At the PBE+D3(BJ) level, chromium diiodide (CrI2) in P21 (-3% uniaxial strain parallel to [100]) shows a lattice constant a of 3.752 Å, a lattice constant b of 13.41 Å, a lattice constant c of 4.130 Å, a density of 5.462 g/cm³, a mean distance to the nearest neighbour of 2.710 Å and a shortest distance from Cr to its first shell of neighbours of 2.710 Å. Measurements on unstrained CrI2 (phase not stated) find a density of 5.196 g/cm³.
According to PBEsol, Ga3AlSbPAs2 in Pm (remark: doubtful) has a mean electron effective mass of 0.15 electron masses.
According to HSE06@PBE, InAlO3 in R3c (-1% isotropic strain within the (0001) plane) has a calculated smallest direct gap of 3.901 eV.
At the PBEsol level, NbMoPt6 in P-6m2 (-2% uniaxial strain along [0001]) shows a calculated band gap of 0.00 eV.
At the PBE level, KAu3S2 in C2/m (-2.25% isotropic strain within the (001) plane) shows a mean electron effective mass of 0.39 electron masses.
According to PBEsol, PdNiGeSi in Pmn21 (-0.8% isotropic strain within the (001) plane) has a lattice constant a of 3.419 Å, a lattice constant b of 5.413 Å, a lattice constant c of 5.965 Å, a density of 7.999 g/cm³, a mean distance to the nearest neighbour of 2.359 Å and a shortest distance from Ge to its first shell of neighbours of 2.397 Å.
According to PET-OMat-S+D3(BJ) (machine-learned potential), InSbSTe2 in R3m (remark: doubtful: the cell is unstable against strain in DFT) has an elastic constant C44 of 8.98 GPa and a Poisson's ratio (Hill average) of 0.391.
According to PET-MAD-S 1.6+D3(BJ) (machine-learned potential), PbZnSe2 in P3m1 has an elastic constant C11 of 55.23 GPa, an elastic constant C12 of 27.29 GPa, an elastic constant C13 of 16.70 GPa, an elastic constant C33 of 55.57 GPa and an elastic constant C44 of -125.3 GPa.
At the r2SCAN+D4 level, AlB3N4 in P3m1 (+2% biaxial strain in the (11-20) plane, other dimensions held) shows a hole mass (harmonic mean over directions) of 0.901 m_e.
At the PBEsol level, TaNbN2 in P-6m2 shows a volume of 10.6 Å³ per atom.
According to PBEsol, Fe4Co in Fmmm (+1.5% uniaxial strain parallel to [100]) (remark: doubtful) has a density of states within about 0.2 eV of the Fermi level of 1.002 states/eV per atom.
At the r2SCAN level, Cs2Sn2Cl3Br3 in Pmm2 (-2.4% isotropic strain within the (001) plane) shows a volume of 36.7 Å³ per atom.
According to GW (G₀W₀@PBE), GeSiN2O in P21 (+2.25% isotropic strain within the (100) plane) has a calculated band gap of 5.35 eV.
At the MACE-MPA-0+D3(BJ) (machine-learned potential) level, ordered GaSe0.5S0.5 in P3m1 (P3m1 configuration, 33% heteroatomic pairs) shows an energy relative to the P-6m2 order with 33% unlike pairs of 1.726 meV/atom.
According to PW91, MgLu2S4 in I-42d (remark: doubtful: it includes the strain energy of another functional's geometry) has an energy relative to the I41/amd structure of 133.5 meV/atom.
According to MACE-MPA-0 (machine-learned potential), GdHgTl in P63/mmc has a lowest optical phonon at the zone centre (negative if imaginary) of -40.87 cm⁻¹.